Calculated properties

Calculations on an Ag atom occupying a Ti lattice site (site 1 of 3) in Ti₃TaAl₈ (space group Amm2, No. 38) (1 in 9) with hybrid DFT (HSE06) (remark: doubtful: it includes the strain energy of another functional's geometry) yield a substitution energy of 1.91 eV.
Calculations on a (100)-oriented ScZrSi surface (space group P4/nmm, No. 129) (8.0 Å film) with DFT (PBEsol) yield a surface energy of 1.67 J/m2.
Calculations on neutral Ti on the Hf site in HfTi₂SiO₈ (space group Cmm2, No. 35) (48-atom cell, from the pure elements) with MACE-MPA-0 (machine-learned potential) yield a formation energy of 1.19 eV.
With TM, we obtain for TiSn₃S₇Se (space group Pm, No. 6) (remark: doubtful: it includes the strain energy of another functional's geometry) a formation energy of -0.72 eV/atom.
Calculations on a neutral Mg vacancy (site 1 of 3) in Mg3Cd2Zn3O8 (space group Cm) (32-atom cell, from the pure elements) with DFT-LDA (remark: doubtful: it includes the strain energy of another functional's geometry) yield a formation energy of 8.78 eV.
With vdW-DF3-opt2, we obtain for a W atom occupying a Pb lattice site in β-plumbic oxide (1 in 8) a substitution energy of -5.47 eV.
Calculations on a (101̄1)-oriented surface of V₂S₃ (divanadium trisulfide) (space group R3̄c, No. 167) (7.0 Å film) with DFT (PBEsol) (remark: doubtful) yield a density of states within about 0.2 eV of the Fermi level of 0.621 states/eV per atom, a spin polarisation near the Fermi level of 43.13 % and a largest spin moment on one atom of 1.200 μB.
With hybrid DFT (HSE06), we obtain for Sb₂CrS₆ (space group C2/m, No. 12) (remark: doubtful: it includes the strain energy of another functional's geometry) a formation energy of -0.35 eV/atom.
Calculations on Ag substituting for Al in TiCu2Al (space group Fm-3m) (1 in 8) with r2SCAN+SOC yield a density of states within about 0.4 eV of the Fermi level of 0.369 states/eV per atom.
With WC, we obtain for a neutral Ba interstitial in Ba2Ga3Al (space group Fmmm) (24-atom cell) a density of states within about 0.4 eV of the Fermi level of 0.541 states/eV per atom.
With DFT (PBEsol), we obtain for a neutral Al vacancy in Zn₂CrAl₃O₈ (space group R3̄m, No. 166) (28-atom cell) a computed widest gap near the Fermi level of 0.403 eV and a computed gap between filled and empty levels of 0.000 eV.
With DFT (PBEsol), we obtain for a (110)-oriented orthorhombic ruthenium diboride surface (7.3 Å film) a density of states within about 0.2 eV of the Fermi level of 0.341 states/eV per atom.